DFT results

## S substituting for Co at the coincidence interface of Si-terminated CoSi2(111) with N-terminated wurtzite AlN(000-1), one solute atom per 1.10 nm², matched at 9:13 surface cells, rotated by 13.9°, AlN strained by 0.7% and 0.7%
PBEsol results
remark: not checked against measurements; an idealized interface, with no sites tried inside the AlN; the solute relaxes over 1 Å off that site
solute segregation energy to the energetically preferred site from a substitutional site in bulk CoSi₂ (negative if bound): -0.32 eV

## P substituting for Co at the Σ3 (112)[1-10] symmetric tilt grain boundary in fluorite CoSi2, one solute atom per 1.04 nm²
PBEsol results
remark: not checked against measurements
solute segregation energy to the energetically preferred site from a substitutional site in bulk CoSi₂ (negative if bound): -0.59 eV